[DFT-r2SCAN] CeRu4Sb12 [Im-3]: local spin moment on Ce = 1.04 μ_B
[vdW-DF-cx] Hg3Se2Br2 [C2/m]: E_form = -0.33 eV atom⁻¹